CaCu2Si2 (I4/mmm) by PBEsol with the coupling to phonons => Sommerfeld coefficient γ 4.39 mJ/(mol K²)